| Compound | Symmetry | Functional | Result |
|---|---|---|---|
| rhombohedral Hf$_2$InN | R-3m | DFT (r2SCAN) | ⟨q$_{Bader}$⟩(Hf) 1.47 e; ⟨q$_{Bader}$⟩(In) -0.91 e; ⟨q$_{Bader}$⟩(N) -2.02 e |
| orthorhombic CaAg$_5$In$_7$ | Imm2 | DFT (r2SCAN) | ⟨q$_{Bader}$⟩(Ca) 1.38 e; ⟨q$_{Bader}$⟩(Ag) -0.34 e; ⟨q$_{Bader}$⟩(In) 0.04 e |
| hexagonal Ca$_3$Mg$_2$Pd$_3$ | P6$_3$/mcm | DFT (r2SCAN) | ⟨q$_{Bader}$⟩(Ca) 1.27 e; ⟨q$_{Bader}$⟩(Mg) 1.42 e; ⟨q$_{Bader}$⟩(Pd) -2.22 e |
| orthorhombic AmOS | Cmce | DFT (r2SCAN) | ⟨q$_{Bader}$⟩(Am) 1.98 e; ⟨q$_{Bader}$⟩(O) -1.32 e; ⟨q$_{Bader}$⟩(S) -0.66 e |
| hexagonal Ge$_3$Sb$_2$O$_9$ | P6$_3$/m | r2SCAN+rVV10 | ⟨q$_{Bader}$⟩(Ge) 2.52 e; ⟨q$_{Bader}$⟩(Sb) 2.09 e; ⟨q$_{Bader}$⟩(O) -1.30 e |
| Mn3Ga2O8 | C2/m | r2SCAN+U | ⟨q$_{Bader}$⟩(Mn) 1.90 e; ⟨q$_{Bader}$⟩(Ga) 1.99 e; ⟨q$_{Bader}$⟩(O) -1.21 e |
| monoclinic Ba$_2$MgGa$_2$As$_4$ | C2/m | r2SCAN+rVV10 | ⟨q$_{Bader}$⟩(Ba) 1.32 e; ⟨q$_{Bader}$⟩(Mg) 1.63 e; ⟨q$_{Bader}$⟩(Ga) 0.64 e; ⟨q$_{Bader}$⟩(As) -1.39 e |
| Na2Cr2As2H | I4/mmm | DFT (r2SCAN) | ⟨q$_{Bader}$⟩(Na) 0.82 e; ⟨q$_{Bader}$⟩(Cr) 0.91 e; ⟨q$_{Bader}$⟩(As) -1.45 e; ⟨q$_{Bader}$⟩(H) -0.57 e |
| cubic Na3CeF8 | Pm-3m | DFT (r2SCAN) | ⟨q$_{Bader}$⟩(Na) 0.91 e; ⟨q$_{Bader}$⟩(Ce) 2.66 e; ⟨q$_{Bader}$⟩(F) -0.67 e |
| orthorhombic GdY$_2$Mg$_3$ZnGa$_2$ | Amm2 | DFT (r2SCAN) | ⟨q$_{Bader}$⟩(Gd) 1.30 e; ⟨q$_{Bader}$⟩(Y) 1.51 e; ⟨q$_{Bader}$⟩(Mg) 1.32 e; ⟨q$_{Bader}$⟩(Zn) -3.03 e; ⟨q$_{Bader}$⟩(Ga) -2.62 e |
| trigonal U$_2$PH$_2$Se | P-3m1 | DFT (r2SCAN) | ⟨q$_{Bader}$⟩(U) 1.84 e; ⟨q$_{Bader}$⟩(P) -1.41 e; ⟨q$_{Bader}$⟩(H) -0.57 e; ⟨q$_{Bader}$⟩(Se) -1.13 e |
| Zr3NiN | Cmcm | DFT (r2SCAN) | ⟨q$_{Bader}$⟩(Zr) 1.33 e; ⟨q$_{Bader}$⟩(Ni) -2.03 e; ⟨q$_{Bader}$⟩(N) -1.95 e |
| CaZn(SO4)2 | P-3 | DFT (r2SCAN) | ⟨q$_{Bader}$⟩(Ca) 1.71 e; ⟨q$_{Bader}$⟩(Zn) 1.52 e; ⟨q$_{Bader}$⟩(S) 4.10 e; ⟨q$_{Bader}$⟩(O) -1.43 e |
| monoclinic NiSbTe | P2$_1$/c | DFT (r2SCAN) | ⟨q$_{Bader}$⟩(Ni) -0.08 e; ⟨q$_{Bader}$⟩(Sb) 0.27 e; ⟨q$_{Bader}$⟩(Te) -0.19 e |
| Tb3Mn3Ga2Si | P-62m | DFT (r2SCAN) | ⟨q$_{Bader}$⟩(Tb) 1.42 e; ⟨q$_{Bader}$⟩(Mn) 0.11 e; ⟨q$_{Bader}$⟩(Ga) -1.54 e; ⟨q$_{Bader}$⟩(Si) -1.52 e |
| tetragonal Sc$_2$ZrPdO | P4/mmm | DFT (r2SCAN) | ⟨q$_{Bader}$⟩(Sc) 1.44 e; ⟨q$_{Bader}$⟩(Zr) 1.29 e; ⟨q$_{Bader}$⟩(Pd) -2.59 e; ⟨q$_{Bader}$⟩(O) -1.59 e |